Task: estimate the DD-PBE0 on HSE06 geometries result for a vacant aluminum site in theta-aluminium oxide (charge +1, spin 1, on the Al site with 4 O at a mean 1.77 Å, about C1 symmetry, nucleus: Al with 6 O at 1.84 to 2.00 Å, 1.89 Å from the atom with the most spin, mean of 2 alike) (remark: the state is in doubt; the isotropic part lacks core polarization).
Answer: isotropic ²⁷Al HFCC -12.2 MHz and ²⁷Al dipolar hyperfine coupling b (A∥ = a_iso + 2b) 0.59 MHz

Q: What does DD-PBE0 on HSE06 geometries give for a nitrogen interstitial in aluminium nitride (charge -2, spin 1/2, about Cs symmetry, nucleus: Al with 5 N at 1.92 to 2.06 Å, 1.97 Å from the atom with the most spin) (remark: this charge is never the stable one; the isotropic part lacks core polarization)?
A: The isotropic ²⁷Al HFCC is 7.29 MHz and the ²⁷Al dipolar hyperfine coupling b (A∥ = a_iso + 2b) is 4.96 MHz.

Q: What does r²SCAN on HSE06 geometries give for a pair made of aluminum on a lattice site and iron in an interstitial position in elemental silicon (charge 0, spin 3/2, about Cs symmetry, nucleus: Al with 4 Si at 2.38 to 2.49 Å and 1 Fe at 2.46 Å, part of the defect, 2.46 Å from the atom with the most spin) (remark: the isotropic part lacks core polarization)?
A: The isotropic ²⁷Al HFCC is -0.28 MHz and the ²⁷Al dipolar hyperfine coupling b (A∥ = a_iso + 2b) is -1.36 MHz.

Q: What does PBEsol on HSE06 geometries give for a pair made of aluminum on the silicon site and carbon on the silicon site in low quartz (silicon dioxide) (charge 0, spin 1/2, about C1 symmetry, nucleus: Al with 4 O at 1.70 to 1.84 Å, part of the defect, 3.62 Å from the atom with the most spin) (remark: the isotropic part lacks core polarization)?
A: The isotropic ²⁷Al HFCC is -0.47 MHz and the ²⁷Al dipolar hyperfine coupling b (A∥ = a_iso + 2b) is 0.40 MHz.